Relaxed structures from a DFT study of Ag on Zn's site next to interstitial Li in ZnO (P63mc)

They can include metastable forms, forms that only their symmetry keeps from distorting, and reference structures, such as a clean host or a free molecule. Many lattices were held, and may come from another functional. Learned potentials proposed many of the starting structures, and made any amorphous part.

A supercell with the defect (1 Ag, 1 Li, 36 O and 35 Zn atoms), relaxed in r2SCAN:
73
Lattice="1.6177 -8.4059 -5.2115 -1.6177 8.4059 -5.2115 9.7063 0 -5.2115" pbc="T T T"
O 8.152 -0.943 -13.567
Zn 9.756 -1.927 -13.041
Zn 8.121 0.925 -13.003
O 8.128 -4.7 -11.103
O 9.773 -1.924 -11.071
O 6.475 -1.83 -11.057
O 6.461 3.756 -11.054
O 8.067 6.552 -11.068
O 8.089 0.941 -11.03
O 4.863 0.951 -11.044
Zn 6.482 -3.733 -10.546
Zn 4.764 -0.964 -10.542
Zn 8.185 -0.974 -10.53
Zn 6.475 1.912 -10.469
Zn 8.089 4.688 -10.453
Zn 9.714 -3.775 -10.415
Zn 1.591 -0.936 -10.411
Zn 3.234 1.862 -10.426
Zn 4.841 4.651 -10.352
Li 6.469 -0.189 -8.9
O 6.475 -4.097 -8.657
O 4.781 -0.779 -8.557
O 8.154 -0.795 -8.546
O 6.474 1.734 -8.457
O 3.16 1.914 -8.458
O 8.089 4.626 -8.478
O 1.589 4.689 -8.484
O 8.123 -6.6 -8.431
O 3.258 -3.7 -8.437
O 9.696 -3.735 -8.443
O 1.63 -0.944 -8.443
O 0.003 1.885 -8.429
O 4.869 4.612 -8.372
Zn 6.499 3.649 -7.851
Zn 4.861 6.537 -7.878
Zn 6.469 -7.447 -7.81
Zn 4.838 -4.707 -7.822
Zn 8.106 -4.715 -7.833
Zn 1.647 -4.623 -7.811
Zn 9.625 -1.856 -7.84
Zn 3.311 -1.822 -7.837
Zn 1.593 0.915 -7.808
Zn -0.002 3.754 -7.816
Zn 3.183 3.769 -7.827
Zn 1.557 6.533 -7.829
Zn 4.709 1.015 -7.737
Zn 8.231 1 -7.735
Ag 6.457 -2.281 -7.494
O 3.259 -1.837 -5.856
O 3.195 3.743 -5.869
O 1.548 6.503 -5.859
O 3.234 -7.481 -5.83
O 1.643 -4.663 -5.843
O 4.861 -4.675 -5.838
O 1.612 0.933 -5.835
O 4.827 0.975 -5.796
O 8.117 0.962 -5.796
O -0.01 3.734 -5.845
O 6.466 -1.808 -5.375
Zn 1.655 -6.507 -5.181
Zn 3.254 -3.706 -5.245
Zn 1.634 -0.932 -5.212
Zn 0 1.873 -5.205
Zn 3.198 1.912 -5.174
Zn 6.47 1.876 -5.184
Zn 1.602 4.657 -5.195
Zn 4.801 -0.872 -5.12
Zn 8.139 -0.886 -5.129
O 1.573 -0.948 -3.244
O 3.203 1.82 -3.216
O 0.061 1.93 -3.235
O 4.808 -0.929 -3.134
Zn 1.609 0.896 -2.592

A supercell with the defect (1 Ag, 1 Li, 36 O and 35 Zn atoms), relaxed in HSE06:
73
Lattice="1.6177 -8.4059 -5.2115 -1.6177 8.4059 -5.2115 9.7063 0 -5.2115" pbc="T T T"
O 8.148 -0.944 -13.566
Zn 9.753 -1.923 -13.039
Zn 8.12 0.925 -13.007
O 8.126 -4.701 -11.096
O 9.769 -1.921 -11.07
O 6.474 -1.837 -11.054
O 6.46 3.754 -11.053
O 8.065 6.553 -11.068
O 8.09 0.942 -11.033
O 4.862 0.952 -11.046
Zn 6.479 -3.741 -10.529
Zn 4.769 -0.962 -10.544
Zn 8.179 -0.972 -10.532
Zn 6.476 1.91 -10.474
Zn 8.086 4.688 -10.452
Zn 9.715 -3.772 -10.416
Zn 1.59 -0.935 -10.415
Zn 3.234 1.862 -10.425
Zn 4.841 4.643 -10.347
Li 6.471 -0.18 -8.904
O 6.474 -4.086 -8.637
O 4.785 -0.778 -8.559
O 8.154 -0.791 -8.549
O 6.474 1.739 -8.459
O 3.165 1.911 -8.455
O 8.091 4.628 -8.475
O 1.591 4.687 -8.48
O 8.123 -6.599 -8.431
O 3.259 -3.7 -8.436
O 9.694 -3.733 -8.442
O 1.627 -0.941 -8.445
O 0.002 1.885 -8.43
O 4.867 4.608 -8.366
Zn 4.86 6.531 -7.875
Zn 6.47 -7.45 -7.813
Zn 4.839 -4.709 -7.822
Zn 8.104 -4.716 -7.834
Zn 1.649 -4.624 -7.813
Zn 9.63 -1.852 -7.844
Zn 3.305 -1.82 -7.842
Zn 1.594 0.919 -7.81
Zn 6.5 3.657 -7.845
Zn -0.004 3.754 -7.817
Zn 3.183 3.764 -7.822
Zn 1.56 6.531 -7.828
Zn 4.716 1.013 -7.739
Zn 8.226 1.002 -7.738
Ag 6.459 -2.24 -7.514
O 3.259 -1.838 -5.857
O 3.194 3.74 -5.864
O 1.551 6.506 -5.857
O 3.234 -7.48 -5.83
O 1.641 -4.664 -5.842
O 4.86 -4.674 -5.837
O 1.611 0.933 -5.836
O 4.831 0.968 -5.797
O 8.116 0.956 -5.798
O -0.012 3.736 -5.843
O 6.466 -1.826 -5.379
Zn 1.652 -6.51 -5.183
Zn 3.253 -3.707 -5.243
Zn 1.634 -0.933 -5.215
Zn 0.001 1.874 -5.205
Zn 3.203 1.905 -5.177
Zn 6.472 1.873 -5.185
Zn 1.601 4.659 -5.196
Zn 4.809 -0.882 -5.123
Zn 8.13 -0.894 -5.131
O 1.577 -0.947 -3.244
O 3.205 1.819 -3.217
O 0.059 1.928 -3.233
O 4.81 -0.93 -3.136
Zn 1.612 0.898 -2.594

A supercell with the defect (1 Ag, 1 Li, 36 O and 35 Zn atoms), relaxed in PBEsol:
73
Lattice="1.6177 -8.4059 -5.2115 -1.6177 8.4059 -5.2115 9.7063 0 -5.2115" pbc="T T T"
O 8.146 -0.943 -13.575
Zn 9.751 -1.923 -13.041
Zn 8.118 0.925 -13.005
O 8.124 -4.695 -11.106
O 9.769 -1.922 -11.072
O 6.475 -1.826 -11.053
O 6.464 3.749 -11.05
O 8.071 6.55 -11.065
O 4.861 0.949 -11.047
O 8.091 0.941 -11.033
Zn 6.48 -3.729 -10.554
Zn 4.762 -0.961 -10.531
Zn 8.187 -0.971 -10.519
Zn 6.475 1.904 -10.464
Zn 9.712 -3.774 -10.417
Zn 1.593 -0.935 -10.409
Zn 3.234 1.86 -10.426
Zn 4.841 4.656 -10.363
Zn 8.089 4.686 -10.449
Li 6.471 -0.207 -8.88
O 6.474 -4.092 -8.665
O 4.78 -0.788 -8.547
O 8.159 -0.8 -8.536
O 6.472 1.736 -8.454
O 3.161 1.914 -8.459
O 8.088 4.628 -8.476
O 1.59 4.689 -8.481
O 8.121 -6.594 -8.433
O 3.255 -3.703 -8.441
O 9.698 -3.737 -8.446
O 1.629 -0.944 -8.442
O 0.003 1.883 -8.429
O 4.868 4.622 -8.383
Zn 6.495 3.652 -7.855
Zn 4.861 6.54 -7.866
Zn 6.47 -7.449 -7.812
Zn 4.836 -4.701 -7.818
Zn 8.107 -4.71 -7.828
Zn 1.645 -4.624 -7.811
Zn 9.627 -1.861 -7.835
Zn 3.308 -1.828 -7.833
Zn 1.594 0.915 -7.807
Zn -0.002 3.752 -7.816
Zn 3.187 3.769 -7.831
Zn 1.562 6.534 -7.83
Zn 4.707 1.011 -7.736
Zn 8.234 1.002 -7.735
Ag 6.463 -2.323 -7.483
O 3.254 -1.838 -5.853
O 3.196 3.745 -5.873
O 1.551 6.506 -5.861
O 3.234 -7.481 -5.831
O 1.641 -4.662 -5.843
O 4.857 -4.677 -5.836
O 1.614 0.934 -5.835
O 4.828 0.979 -5.797
O 8.117 0.967 -5.797
O -0.01 3.735 -5.846
O 6.466 -1.795 -5.408
Zn 1.656 -6.507 -5.18
Zn 3.252 -3.706 -5.241
Zn 1.631 -0.931 -5.209
Zn 0.002 1.874 -5.207
Zn 3.199 1.914 -5.175
Zn 6.472 1.881 -5.185
Zn 1.602 4.659 -5.198
Zn 4.798 -0.87 -5.128
Zn 8.142 -0.882 -5.136
O 1.574 -0.949 -3.242
O 3.206 1.825 -3.216
O 0.063 1.929 -3.238
O 4.813 -0.929 -3.144
Zn 1.612 0.896 -2.593

A supercell with the defect (1 Ag, 1 Li, 36 O and 35 Zn atoms), relaxed in RPBE:
73
Lattice="1.6177 -8.4059 -5.2115 -1.6177 8.4059 -5.2115 9.7063 0 -5.2115" pbc="T T T"
O 8.159 -0.946 -13.56
Zn 9.764 -1.938 -13.045
Zn 8.123 0.924 -12.992
O 8.125 -4.692 -11.109
O 9.789 -1.936 -11.074
O 6.476 -1.811 -11.054
O 6.458 3.769 -11.054
O 8.064 6.556 -11.069
O 4.869 0.946 -11.037
O 8.083 0.934 -11.016
Zn 6.482 -3.715 -10.565
Zn 4.747 -0.974 -10.553
Zn 8.205 -0.988 -10.534
Zn 6.475 1.928 -10.471
Zn 8.092 4.693 -10.457
Zn 9.716 -3.785 -10.41
Zn 1.587 -0.936 -10.404
Zn 3.239 1.855 -10.423
Zn 4.835 4.664 -10.358
Li 6.47 -0.18 -8.978
O 6.472 -4.096 -8.675
O 4.799 -0.789 -8.562
O 8.135 -0.807 -8.546
O 6.472 1.732 -8.46
O 3.164 1.91 -8.456
O 8.088 4.618 -8.484
O 1.588 4.686 -8.49
O 8.127 -6.596 -8.421
O 3.256 -3.702 -8.433
O 9.699 -3.738 -8.44
O 1.64 -0.95 -8.437
O 0.005 1.879 -8.423
O 4.871 4.617 -8.371
Zn 6.498 3.641 -7.86
Zn 4.862 6.542 -7.877
Zn 6.469 -7.44 -7.806
Zn 4.841 -4.699 -7.814
Zn 8.1 -4.702 -7.83
Zn 1.645 -4.627 -7.809
Zn 9.608 -1.861 -7.839
Zn 3.327 -1.825 -7.837
Zn 1.598 0.909 -7.803
Zn 0.001 3.749 -7.815
Zn 3.184 3.769 -7.834
Zn 1.548 6.529 -7.834
Zn 4.717 1.005 -7.733
Zn 8.221 0.992 -7.731
Ag 6.454 -2.273 -7.499
O 3.264 -1.835 -5.857
O 3.196 3.75 -5.874
O 1.533 6.491 -5.862
O 3.236 -7.484 -5.827
O 1.646 -4.667 -5.841
O 4.863 -4.681 -5.834
O 1.616 0.935 -5.83
O 4.83 0.986 -5.79
O 8.112 0.971 -5.79
O -0.014 3.726 -5.844
O 6.463 -1.792 -5.373
Zn 3.256 -3.704 -5.251
Zn 1.659 -6.51 -5.176
Zn 1.641 -0.929 -5.21
Zn -0.002 1.866 -5.2
Zn 3.199 1.924 -5.169
Zn 6.47 1.89 -5.175
Zn 1.598 4.647 -5.189
Zn 4.794 -0.858 -5.115
Zn 8.143 -0.876 -5.127
O 1.559 -0.955 -3.244
O 3.199 1.821 -3.208
O 0.057 1.924 -3.232
O 4.802 -0.927 -3.124
Zn 1.604 0.888 -2.589
